Calculations on Nb5Ru (space group C2/m) with r2SCAN yield an electronic density of states near the Fermi level (within about 0.4 eV) of 0.809 states/eV per atom.
With r2SCAN+SOC, we obtain for a La2SbO2(101) slab (space group I4/mmm) (11.5 Å thick film) (remark: doubtful: the cells may differ in a second way, such as a distortion that only some of them made, so their differences needn't come from the stated change) an electronic density of states near the Fermi level (within about 0.2 eV) of 0.100 states/eV per atom.
Calculations on a Ge-on-As substitution (site 2 of 3) in lanthanum silver copper arsenide (La2AgCu3As4) (space group C222) (substitution level 1/12) with PBEsol yield an electronic density of states near the Fermi level (within about 0.4 eV) of 0.226 states/eV per atom.
Calculations on Au4K4Se7S (space group Imm2) with MACE-MPA-0 (machine-learned potential) yield an atomic volume of 30 Å³ per atom.
Calculations on a Zr-on-Ta substitution (12-fold site) in tantalum boride (Ta3B2) (space group P4/mbm) (substitution level 1/24) with vdW-DF3-opt1 (remark: doubtful: it includes the strain energy of another functional's geometry) yield a substitutional energy of 0.9 eV.
With AM05, we obtain for Nb2RhCo2 intermetallic (space group P4/mbm) an electronic density of states near the Fermi level (within about 0.4 eV) of 0.925 states/eV per atom.
With BEEF-vdW, we obtain for a neutral Se-on-Nb antisite in NbNi2Te2Se (space group P-1) (36-atom cell, from the pure elements) (remark: doubtful: it includes the strain energy of another functional's geometry) a formation enthalpy of 3.1 eV.
Calculations on actinium iron lead oxide (AcFePb2O6) (space group R3) with N12 yield a calculated E_LUMO − E_HOMO of 0.000 eV.